First-principles data

According to DFT (r2SCAN), Mg₂NiAs₂O₈ in P2₁/c has a net magnetic moment μ of 0.00 μB/atom. According to r2SCAN+rVV10, double perovskite strontium nickel molybdate in I4/m has a net magnetic moment μ of 0.20 μB/atom. At the DFT (PBEsol) level, CoF₃ (cobalt(III) fluoride) in R3̄c shows a net magnetic moment μ of 0.73 μB/atom. According to DFT (r2SCAN), TaNbTiVO8 in Cm has a net magnetic moment μ of 0.22 μB/atom. At the DFT (PBEsol) level, LuNi₅ in P6/mmm (+2% uniaxial strain along [1-100], other dimensions held) shows a net magnetic moment μ of 0.27 μB/atom. According to vdW-DF-cx, TaVSn₂S₆TeSe in P3m1 has a net magnetic moment μ of 0.10 μB/atom. According to DFT (r2SCAN), FeZnPBr in Pm has a net magnetic moment μ of 0.00 μB/atom. According to DFT (PBEsol), MnZnS₂ in Cm (+1.5% biaxial strain in the (010) plane, other dimensions held) has a net magnetic moment μ of 0.00 μB/atom. According to HSEsol, InMnH₃ in R3m has a net magnetic moment μ of 0.19 μB/atom. At the MS2 level, CrTiNbN3 in P-3m1 (P-3m1 order with 0% unlike pairs) shows a net magnetic moment μ of 0.36 μB/atom. At the DFT (PBEsol) level, RuCo in Pm (+1.5% biaxial strain in the (001) plane) shows a net magnetic moment μ of 0.45 μB/atom. At the DFT (r2SCAN) level, Li₂MnP₂O₈ in C2/c shows a net magnetic moment μ of 0.23 μB/atom. At the DFT (PBE) level, Sc2V2GeSi in P4mm (-1% uniaxial strain along [100]) shows a net magnetic moment μ of 0.14 μB/atom. At the DFT (PBE) level, Ta₂NbMn₈Al in P3m1 shows a net magnetic moment μ of 0.00 μB/atom. At the LDA+U level, BaSrMn2O6 in P-6m2 (-1.2% uniaxial strain along [1-100]) (remark: not the ground state) shows a net magnetic moment μ of 0.60 μB/atom. At the DFT (r2SCAN) level, Cs4Mg3MnF12 in R-3m shows a net magnetic moment μ of 0.25 μB/atom.